Calculated properties

According to r²SCAN, a neutral Bi vacancy (8-fold site) in Ba4Bi2O in P21/m (28-atom cell) has a total spin moment per cell of 1 μB.